HSE06 on r2SCAN geometries predicts that magnesium on the gallium sublattice at the Ga-core 90° Shockley partial dislocation in GaAs (space group F-43m) (Burgers vector 1/6⟨112⟩, line along ⟨110⟩, glide plane (111), core structure: glide set, with the double-period reconstruction, one defect per 16.0 Å of line) (remark: not checked against measurements; includes the potential of a charged line, which depends on the cell) has a (+1/-1) transition level above the bulk valence band maximum for the defect at the dislocation core of 0.74 eV. DFT (r2SCAN) gives interstitial nitrogen atom at a 90° Shockley partial dislocation in Si (space group Fd-3m) (Burgers vector 1/6⟨112⟩, line along ⟨110⟩, glide plane (111), core structure: glide set, with the double-period reconstruction, one defect per 15.4 Å of line) (remark: not checked against measurements) a (+1/0) transition level above the bulk valence band maximum for the defect at the dislocation core of 0.23 eV, an ε(+1/0) − E<sub>VBM</sub> in the bulk of 0.24 eV and an ε(0/-1) − E<sub>VBM</sub> in the bulk of 0.57 eV. HSE06 on r2SCAN geometries predicts that Cu on Si's site at the Si core of the basal 90° Shockley partial in SiC (space group P63mc) (4H polytype, Burgers vector 1/3⟨1-100⟩, line along ⟨11-20⟩, glide plane (0001), core structure: glide set, with the double-period reconstruction, one defect per 12.3 Å of line) (remark: not checked against measurements) has an ε(+1/0) − E<sub>VBM</sub> in the bulk of 0.05 eV, an ε(0/-1) − E<sub>VBM</sub> in the bulk of 1.23 eV, an ε(-1/-2) − E<sub>VBM</sub> in the bulk of 1.87 eV and an ε(-2/-3) − E<sub>VBM</sub> in the bulk of 2.77 eV. DFT (r2SCAN) gives Sn on C's site at the perfect 60° dislocation in C (space group Fd-3m) (Burgers vector 1/2⟨110⟩, line along ⟨110⟩, glide plane (111), core structure: glide set, with a 5/7 ring and its core atoms paired along the line, one defect per 10.1 Å of line) (remark: not checked against measurements) a (0/-1) transition level above the bulk valence band maximum for the defect at the dislocation core of 2.39 eV. DFT (r2SCAN) predicts that Sn substituting for Ga at an a-type threading edge dislocation (TED) in GaN (space group P6<sub>3</sub>mc) (Burgers vector 1/3⟨11-20⟩, line along [0001], glide plane (1-100), core structure: 5/7 ring, one defect per 10.4 Å of line) (remark: not checked against measurements) has a (+1/0) transition level above the bulk valence band maximum for the defect at the dislocation core of 1.49 eV and a (0/-1) transition level above the bulk valence band maximum for the defect at the dislocation core of 1.77 eV. HSE06 on r2SCAN geometries gives interstitial Ni at the P core of the 30° Shockley partial in GaP (space group F-43m) (Burgers vector 1/6⟨112⟩, line along ⟨110⟩, glide plane (111), core structure: glide set, with its core atoms paired along the line, one defect per 15.4 Å of line) (remark: not checked against measurements; includes the potential of a charged line, which depends on the cell) a (0/-1) transition level above the bulk valence band maximum for the defect at the dislocation core of 0.76 eV. HSE06 on r2SCAN geometries predicts that Si_In at the P core of the 90° Shockley partial dislocation in InP (space group F-43m) (Burgers vector 1/6⟨112⟩, line along ⟨110⟩, glide plane (111), core structure: glide set, with the double-period reconstruction, one defect per 16.7 Å of line) (remark: not checked against measurements; includes the potential of a charged line, which depends on the cell) has a (+1/-1) transition level above the bulk valence band maximum for the defect at the dislocation core of 1.02 eV. DFT (r2SCAN) predicts that interstitial H at the 30° Shockley partial in Ge (space group Fd-3m) (Burgers vector 1/6⟨112⟩, line along ⟨110⟩, glide plane (111), core structure: glide set, with its core atoms paired along the line, one defect per 16.1 Å of line) (remark: not checked against measurements) has a (+1/-1) transition level above the bulk valence band maximum for the defect at the dislocation core of 0.17 eV and an ε(+1/-1) − E<sub>VBM</sub> in the bulk of 0.29 eV.